formula; space group; system; functional; density of states within about 0.2 eV of the Fermi level [states/eV per atom]; energy relative to the unstrained cell [meV/atom]; mean in-plane stress, positive in tension [GPa]
tetragonal CuNi3Zn4; I4/mmm; +1.6% (001) biaxial strain, out-of-plane dimension fixed; PBEsol; 0.409; 5.987; 4.927